formula, symmetry, system, method, remark, result
Nb3Cu2, No. 139, -, MVS, -, density of electronic states g(E) within roughly 0.2 eV on either side of the Fermi level 0.590 states/eV per atom
RuCo5Al6 (010) surface, No. 65, thickness t = 18.1 Å, BEEF-vdW, -, work function φ 5.02 eV
RuB, No. 71, -, HSE06, -, calculated band gap Eg 0.00 eV
TaVCr2W2Mo2, No. 115, -, MACE-MPA-0 (machine-learned potential), -, atomic volume 14.8 Å³ per atom
TaW2Sn, No. 40, -, r²SCAN, -, crystal density 16.06 g/cm^3; avg. NN distance rNN 2.655 Å; cell parameter a 5.168 Å; cell length b 7.311 Å; unit-cell edge length c 7.304 Å; avg. distance from W to its 14 NNs 3.002 Å
CdZn4S2Se3 (100) surface, No. 44, thickness t = 5.9 Å, PBEsol, -, ionization energy 5.68 eV
SrCrNiP2, No. 119, "neutral C_{i}, supercell size: 25 atoms, reference: pure elements", PBEsol, -, energy of formation 1.17 eV
In3Ga4P2As5, Cm, -, PBEsol, doubtful: the gap is so narrow that the bands may be inverted, hole effective mass (harmonic mean over directions) 0.055 m_0